First-principles data

CdBeO2(110) surface (I-42d), 6.5 Å slab by TASK => VBM depth below vacuum 5.69 eV